With B1WC, we obtain for CuTlSe$_2$ [I$\bar{4}$2d, No. 122] (remark: doubtful: the k-mesh, or the interpolation on it, may be too coarse) a computed direct band gap of 0.310 eV. With QSGW, we obtain for AlB$_2$N$_3$ [I$\bar{4}$m2, No. 119] (at p = 12 GPa) a computed direct band gap of 5.934 eV. Calculations on ordered KMg$_{0.5}$Cd$_{0.5}$Sb [P$\bar{4}$m2, No. 115] with DFT-HSE06 yield a computed direct band gap of 1.066 eV. With SCAN0, we obtain for CaMg$_2$Bi$_2$ [P$\bar{3}$m1, No. 164] (+1.5% biaxial strain in (0001), no Poisson relaxation) a computed direct band gap of 1.503 eV.